First-principles data

We ran MS2 on a sheet of In6Se5S (both in-plane lattice constants changed by +2%) (remark: doubtful) and found that its directionally averaged hole effective mass (harmonic mean) is 2.819 m₀.

When Cd4SiS6 (Cc) (+4.5% shear deformation between [010] and [001]) is calculated with PBE+D4, the directionally averaged hole effective mass (harmonic mean) is 1.650 m₀.

When Ga5AlN6 (P31m) (+2% uniaxial strain along [11-20], other dimensions held) is calculated with DFT (LDA), the directionally averaged hole effective mass (harmonic mean) is 0.487 m₀.

We ran DFT-PBEsol on Sr2TiSnO6 (P4/mmm) (+3.38% shear deformation between [001] and [100]) (remark: doubtful) and found that its directionally averaged hole effective mass (harmonic mean) is 1.112 m₀.